Simulation summary

Compound, System, Method, Remark, Result
clean Si(001)-(2×1) surface, "reaction PH3(g) → PH2* + H* (dissociative adsorption) at the two atoms of one dimer (bare Ge and bare Ge), cell cross-section 2.36 nm² parallel to the surface", r²SCAN+rVV10, the adsorbed state is at another site, ΔZPE‡ (transition state minus adsorbed state) -0.11 eV; change in the pre-reaction adsorption energy on including ZPE 0.09 eV
"Si(111) with a full layer of F, one on each top Si atom", "etch step (*Si)3Si• + NF3(g) → (*Si)3SiF + NF2(g) (the dangling bond taking F from NF3), simulation cell with a 1.15 nm² cross-section parallel to the surface", r²SCAN+rVV10, -, "zero-point energy correction to the activation barrier, relative to the adsorbed state -0.04 eV; ZPE(TS) − ZPE(separated reactants) -0.02 eV; ZPE contribution to the adsorption energy of the unreacted adsorbed state 0.02 eV; difference in zero-point vibrational energy between the separated products and the separated reactants -0.03 eV"
amorphous SiO2 with 4.1 OH per nm², "reaction O-H* + (O)2InMe* → (O)3In* + CH4 (later ligand exchange; following O-H* + InMe3 → O-InMe2* + CH4 and then O-H* + O-InMe2* → (O)2InMe* + CH4; the grafted In is bonded to two O of the surface), 1.45 nm² cell", r²SCAN+rVV10, one patch of a glass that a learned potential made, ZPE correction to Ea (initial state of the path as reference) -0.14 eV